low-density non-crystalline InGaZnO4 (mass density 4.75 g/cm³), O atom (bonded to 1 In, 1 Ga and 1 Zn at 1.82 to 2.19 Å), defect-free, quenched sample 1
functional: r2SCAN with semicore states
remark: such values missed their lab check; a learned potential made the glass
quadrupole coupling C_Q of ¹⁷O: 5.23 MHz